Computed values

HSE06 predicts that a V_As–H complex near the Al₂O₃/cation-terminated In₀.₅Ga₀.₅As(001) interface (interface 1 (cation-terminated upper (001) face of In₀.₅Ga₀.₅As under Al₂O₃), 2.0 Å into In₀.₅Ga₀.₅As) (remark: one site in one model; shallow levels aren't counted; the passivant doesn't stay bonded at the defect; includes a wider rearrangement of the stack; its depth differs with its charge) has a stable charge state q at E_F = E_V (In₀.₅Ga₀.₅As) of 2 e and a stable charge state for the Fermi level at the In₀.₅Ga₀.₅As conduction band minimum of 0.00 e.